Formula  System  Method  Remark  Result
indium zinc oxide (amorphous, 1 In per 2 Zn)  O atom (bonded to 2 In and 1 Zn; 2.84 Å from the defect) at an O vacancy holding one H (charge -1; as H on metal; the missing O was bonded to 3 In and 2 Zn; nearest metals In at 1.8 Å, Zn at 2.1 Å, In at 2.3 Å, In at 2.8 Å and Zn at 2.9 Å)  r²SCAN  not checked against measurements; a learned potential made the glass; it may ionize in a larger cell; metals trap two of the electrons, and in HSE06 such forms are almost never as stable as charge +1; without the cell's charged background, about 0.2 eV higher per unit of positive charge; with the core hole its sign may differ  initial-state O 1s core-level binding energy shift relative to the O average in the defect-free film -0.01 eV; initial-state ΔBE(O 1s) vs. the same atom without the defect 0.40 eV
2H-MoS2 (space group P63/mmc) with Br replacing 2.08% of the S atoms (7.7×10²⁰ cm⁻³)  bulk, supercell with neutral dopants, fixed undoped r2SCAN+rVV10 lattice, Wyckoff site symmetry 3m, spin-orbit coupling omitted  HSE06 on r2SCAN+rVV10 geometries  not checked against measurements; another form is close in energy, and other methods may prefer it; its carriers are neither clearly free nor bound  energy of the K conduction valley above the CBM, undoped host 0.001 eV; change on doping in the energy of the conduction valley at K relative to the band edge 0.063 eV